First-principles data

crystal & symmetry & method & result \\
\hline
Zr2Ti2GeSi & No. 99 & DFT (r2SCAN) & avg. Bader charge (Zr) 1.31 e; avg. Bader charge (Ti) 0.79 e; avg. Bader charge (Ge) -2.05 e; avg. Bader charge (Si) -2.16 e \\
Nb5GaSi2 & I4/mcm & DFT (r2SCAN) & avg. Bader charge (Nb) 0.71 e; avg. Bader charge (Ga) -0.92 e; avg. Bader charge (Si) -1.31 e \\
Zr4Al3 & No. 191 & DFT (r2SCAN) & avg. Bader charge (Zr) 0.63 e; avg. Bader charge (Al) -0.84 e \\
Ca2Mn(AsO4)2·2H2O & No. 14 & r2SCAN+U & avg. Bader charge (Ca) 1.66 e; avg. Bader charge (Mn) 1.59 e; avg. Bader charge (H) 0.64 e; avg. Bader charge (As) 2.80 e; avg. Bader charge (O) -1.31 e \\
Ca5(O2)(PO4)3 & No. 176 & DFT (r2SCAN) & avg. Bader charge (Ca) 1.66 e; avg. Bader charge (P) 3.87 e; avg. Bader charge (O) -1.42 e \\
ZnBeSe2 & R3m & DFT (r2SCAN) & avg. Bader charge (Zn) 0.82 e; avg. Bader charge (Be) 1.63 e; avg. Bader charge (Se) -1.23 e \\
Ti2NbRh2Al5 & P4/mbm & DFT (r2SCAN) & avg. Bader charge (Ti) 1.36 e; avg. Bader charge (Nb) -0.06 e; avg. Bader charge (Rh) -3.53 e; avg. Bader charge (Al) 0.88 e \\
PbSnTeO6 & P-31c & DFT (r2SCAN) & avg. Bader charge (Pb) 1.56 e; avg. Bader charge (Sn) 2.56 e; avg. Bader charge (Te) 3.39 e; avg. Bader charge (O) -1.25 e \\